Simulation summary

When an unsupported (101) nanosheet comprising 6 cationic layers of t-ZrO2 (P42/nmc) (indexed on a 3.6 × 3.6 × 5.2 Å cell, with 2 H2O taken up on each face, doped with 1 Ge for Zr per 45 Å² cell, dopants in the second cation layer) is calculated with LDA on r²SCAN+rVV10 geometries (remark: not checked against measurements), the Ge doping energy ΔE with uptake of GeO2 (rutile) and release of ZrO2 (monoclinic) is -0.336 eV per Ge.